L10 VIr (space group No. 123) by rMS-RPBEl → theoretical E_g 0.00 eV
Zr2Mo3Ir (space group No. 166), +1.5% shear deformation between [11-20] and [1-100] by PET-MAD-S 1.6 (machine-learned potential) → strain energy E_s 0.753 meV/atom, shear stress component 0.943 GPa
TlInSe2 (space group No. 160) by PET-MAD-S 1.6 (machine-learned potential) → formation enthalpy -0.66 eV atom⁻¹
SnSe (space group No. 42), under 2 GPa by LDA → frequency of the lowest Γ-point optical mode (negative values denote imaginary frequencies) 43.67 1/cm
MgMo4AlC2 (space group No. 187) by r2SCAN+SOC → average volume per atom 13.8 Å3/atom
V2W2CN (space group No. 119) by PBEsol → room-temperature resistivity 24.4 uOhm cm
Al2In2PAsSb2 (space group No. 8) by HISS → theoretical minimum direct band gap 0.803 eV
Li2AlF6 (space group No. 164) by HSE06 → DOS near E_F (about ±0.2 eV) 0.534 states/eV per atom, single-crystal elastic constant C11 54.79 GPa, single-crystal elastic constant C12 36.08 GPa, single-crystal elastic constant C13 -0.38 GPa, single-crystal elastic constant C33 0.21 GPa, single-crystal elastic constant C44 -0.43 GPa